First-principles data

At the r²SCAN level, the magnesium vanadium oxide Mg2VO3 (No. 8) (remark: the magnetic order is undecided) shows a largest atomic moment of 2.15 μB, a magnetisation of 0.20 T and a lead of parallel spins over the best other order of -259 meV per magnetic atom.